First-principles data

When the reaction Ru(C6H6)(chd)* → Ru(cyclo[CCHCHCHCHCH])(chd)* + H* on Ru(10-15) precovered with 1.2 chd per nm² (1.69 nm² cell, chd: 1,3-cyclohexadiene) is calculated with harmonic transition-state theory on rev-vdW-DF2 (remark: this method missed its lab check on clean surfaces' barriers; may be too fast, as any rise to the separated fragments isn't counted), the log10 of the reaction probability per collision from the gas (300 °C, if the layer doesn't block it) is 0.0.